Calculated properties

(20-21)-oriented Al9Co2Na surface in P6/mmm, spin polarization neglected; r2SCAN; workfunction: 4.18 eV